Computed values

Compound & Symmetry & Case & Theory & Remark & Result \\
\hline
MgRhCuZn & Pmmm, No. 47 & - & DFT-HSE06 & - & mean density of states in a window of roughly ±0.2 eV centred on E$_{F}$ 0.223 states/eV per atom; average band velocity magnitude at E$_{F}$ 7.688 10⁵ m/s \\
C49 HfGe$_{2}$ & - & uniaxial strain ∥ [001]: +2% & optB86b-vdW & - & mean density of states in a window of roughly ±0.2 eV centred on E$_{F}$ 0.277 states/eV per atom \\
orthorhombic SrCuO$_{2}$ & - & [010]–[001] shear strain: +1.2% & DFT-HSE06 & - & mean density of states in a window of roughly ±0.2 eV centred on E$_{F}$ 0.129 states/eV per atom; strain energy E$_{s}$ 0.508 meV per atom; tangential stress 0.948 GPa \\
ordered Mo$_{0.5}$W$_{0.5}$N & P$\bar{6}$m2, No. 187 & at the lattice parameters of ZrWN$_{2}$ & DFT-r2SCAN & - & mean density of states in a window of roughly ±0.2 eV centred on E$_{F}$ 0.773 states/eV per atom; average band velocity magnitude at E$_{F}$ 4.199 10⁵ m/s \\
Sn3SSe3Te2 & P3m1 & - & DFT (LDA) & - & mean density of states in a window of roughly ±0.2 eV centred on E$_{F}$ 0.273 states/eV per atom \\
Ba2MnO2Cl2 & I4/mmm & on the lattice of Sr2MnO2Cl2 & rVV10 & - & mean density of states in a window of roughly ±0.2 eV centred on E$_{F}$ 0.323 states/eV per atom; DOS spin polarization near E$_{F}$ -68.97 %; largest local magnetic moment (spin contribution) 3.507 Bohr magnetons \\
YAuIn & P-62m & - & DFT-HSE06 & - & mean density of states in a window of roughly ±0.2 eV centred on E$_{F}$ 0.283 states/eV per atom \\
V2S3 & R-3c & at 2 GPa & DFT-PBEsol & - & mean density of states in a window of roughly ±0.2 eV centred on E$_{F}$ 0.462 states/eV per atom \\
CaNiSn2Ge & I4mm & - & DFT-HSE06 & - & mean density of states in a window of roughly ±0.2 eV centred on E$_{F}$ 0.223 states/eV per atom \\
La$_{2}$Rh & R$\bar{3}$m, No. 166 & biaxially strained by -2.4% in the (0001) plane, cell otherwise fixed & DFT-PBEsol & doubtful: it relaxed to a cell whose proportions differ from the given one's by over 8% & mean density of states in a window of roughly ±0.2 eV centred on E$_{F}$ 0.978 states/eV per atom; average band velocity magnitude at E$_{F}$ 4.045 10⁵ m/s; strain energy E$_{s}$ 10.86 meV per atom; avg. in-plane stress (+ = tension) -2.646 GPa \\
NbHfPb$_{2}$O$_{6}$ & R3m & - & DFT-r2SCAN & - & mean density of states in a window of roughly ±0.2 eV centred on E$_{F}$ 0.452 states/eV per atom \\
Y$_{3}$Si$_{2}$ & R$\bar{3}$m, No. 166 & - & optB88-vdW & - & mean density of states in a window of roughly ±0.2 eV centred on E$_{F}$ 1.255 states/eV per atom \\